The reaction (O)2Si(SiCl3)Cl* + H2O → (O)2Si(SiCl3)(OH)* + HCl (co-reactant's ligand exchange; following O-H* + Si2Cl6 → O-Si(SiCl3)Cl2* + HCl and then O-H* + O-Si(SiCl3)Cl2* → (O)2Si(SiCl3)Cl* + HCl; the grafted Si is bonded to two O of the surface; SiCl3 = trichlorosilyl) on amorphous SiO2 with 4.1 OH per nm² (1.45 nm² cell) was studied in transition-state theory on HSE06-D3(BJ)//r²SCAN+rVV10 (remark: r2SCAN+rVV10 missed its lab check on barriers; a higher saddle may lie on the way; one patch of a glass that a learned potential made), where its log10 of the pseudo-first-order rate constant (s⁻¹) for reaction of a free site with the gas at 1 Torr and 100 °C equals -3.2, its log10 of the pseudo-first-order rate constant (s⁻¹) for reaction of a free site with the gas at 1 Torr and 200 °C equals -2.3, its log10 of the pseudo-first-order rate constant (s⁻¹) for reaction of a free site with the gas at 1 Torr and 300 °C equals -1.7, its log10 of the pseudo-first-order rate constant (s⁻¹) for reaction of a free site with the gas at 1 Torr and 400 °C equals -1.2, its decadic logarithm of the unimolecular rate constant (s⁻¹) for reaction of the adsorbed complex at 100 °C equals 0.8 and its decadic logarithm of the unimolecular rate constant (s⁻¹) for reaction of the adsorbed complex at 200 °C equals 3.0.